Calculated properties

compound  space group  case  theory  remark  result
rhombohedral ZnNi2IrO6  R3  -  r2SCAN+U and HSE06  -  elastic constant (C11) 278 GPa; elastic constant (C12) 140 GPa; elastic constant (C13) 115 GPa; elastic constant (C33) 246 GPa; elastic constant (C44) 57.7 GPa; elastic constant (C14) 18.5 GPa
monoclinic FrK4F5  C2/m  -  r2SCAN meta-GGA  -  highest phonon frequency 313 cm-1; highest longitudinal phonon frequency at gamma 313 cm-1; mean phonon frequency 146 cm-1; Debye temperature of the mean phonon frequency 279 K; widest phonon gap 0 cm-1; zero point energy 27.1 meV/atom
monoclinic BaCu2(AsO4)2  P21/c  evaluated at temperature T = 300 K  r2SCAN meta-GGA  -  lattice thermal conductivity within one 100 nm grain (a) 1.5 W/(m K); lattice thermal conductivity within one 100 nm grain (b) 0.87 W/(m K); lattice thermal conductivity within one 100 nm grain (c) 1.2 W/(m K)
monoclinic Sc3AsTe3  P21/m  -  r2SCAN+rVV10  -  rms displacement along one axis at 298 K (Sc) 0.093 Å; rms displacement along one axis at 298 K (As) 0.080 Å; rms displacement along one axis at 298 K (Te) 0.093 Å
MgMoF5  C2/c  -  r2SCAN+U and HSE06  has imaginary modes  electronic permittivity 2.22; refractive index 1.49; birefringence 0.022; reflectance below the gap 0.039; electronic polarisability 6.52 Å³ per formula unit; highest polar longitudinal frequency 709 cm-1
triclinic MgSnF4  P-1  -  r2SCAN meta-GGA  -  isochoric specific heat at 298 K 0.590 J/(g K)
SrCu2F8  I422  holes  r2SCAN + spin-orbit coupling  The holes are so heavy that they may hop rather than move in bands, which the calculation assumes  Seebeck coefficient at 300 K (doping 1e+18 per cm³) 776 μV/K; Seebeck coefficient at 300 K (doping 1e+19 per cm³) 578 μV/K; Seebeck coefficient at 300 K (doping 1e+20 per cm³) 380 μV/K; Seebeck coefficient at 300 K (doping 1e+21 per cm³) 187 μV/K
NaCa2IO6  P21/c  -  r2SCAN meta-GGA  -  electron Frohlich coupling 2.92; electron polaron binding 177 meV; electron polaron mass 1.3 m_e; mean longitudinal polar phonon 58 meV
trigonal SrCa2P2  P-3m1  evaluated at temperature T = 600 K  r2SCAN+rVV10  -  cubic forces at classical thermal displacements percent of harmonic 25; four phonon percent of heat carrying phonons scattering 12; tunnelling percent of conductivity 8
tetragonal NdZnSbO  P4/nmm  evaluated at temperature T = 600 K  r2SCAN meta-GGA  -  frequency below which heat is carried (50%) 53 cm-1; frequency below which heat is carried (90%) 363 cm-1
tetragonal AgCuIn2Te4  I-4  -  r2SCAN+rVV10  -  volume 31.6 Å³/atom
BaPd2As2  P4/mmm  -  r2SCAN meta-GGA  -  energy of formation -0.85 eV/atom